Calculated properties

Calculations on phosphorus replacing nitrogen in GaN (gallium nitride) (charge +1, spin 1/2, about C1 symmetry, nucleus: Ga with 3 N at 1.91 to 1.93 Å and 1 P at 2.25 Å, 2.25 Å from the atom with the most spin) with DD-PBE0 on HSE06 geometries yield an e²qQ/h for ⁶⁹Ga of 21.5 MHz and an atomic spin population (Voronoi partitioning) of 0.020 electrons.